crystal, symmetry, functional, shear modulus [GPa], Young's modulus [GPa], Poisson ratio, density [g/cm³], hydrostatic bulk modulus [GPa], universal anisotropy index, measured
Sc₃Pd₂Zn₇, No. 166, r2SCAN, 41.3, 109, 0.33, 6.85, 104, 0.17, -
KN₅, No. 62, r2SCAN, 7.6, 20.0, 0.32, 1.97, 17.4, 1.1, "KN5 (phase not stated): density = 2.002 g/cm³ (single crystal, 150 K, X-ray diffraction)"
La₂Ni₃IrSi₄, No. 115, r2SCAN, 74.8, 190, 0.27, 7.67, 136, 0.60, -
Y₅Cu₄Al, No. 123, r2SCAN, 36.9, 94.5, 0.28, 5.65, 72.3, 0.10, -
SnSe₂, No. 166, r2SCAN+rVV10, 18.3, 45.8, 0.25, 5.72, 23.1, 5.7, "SnSe2 (trigonal, P-3m1): density = 6.01 g/cm³"
BaAg(SeO₃)₂, No. 15, r2SCAN, 14.5, 38.7, 0.33, 4.68, 27.8, 3.5, -
WMo₃Te₄Se₄, No. 156, r2SCAN+rVV10, 33.2, 80.1, 0.21, 7.80, 36.7, 2.9, -
HfPtCu, No. 63, r2SCAN, 68.1, 182, 0.33, 14.7, 183, 0.14, -
Ag₂Sb₂S₅, No. 2, r2SCAN, 11.7, 30.7, 0.31, 4.64, 20.6, 4.6, -
MgPd₂Pt, No. 123, r2SCAN, 49.3, 134, 0.36, 11.8, 162, 1.2, -
AuTeI, No. 14, r2SCAN+rVV10, 8.5, 22.4, 0.31, 7.62, 16.5, 3.0, -
La₂GeS₅, No. 14, r2SCAN+rVV10, 24.1, 63.8, 0.32, 4.14, 60.2, 0.42, "density = 4.55 g/cm³ (monoclinic, La2GeS5 type, X-ray density)"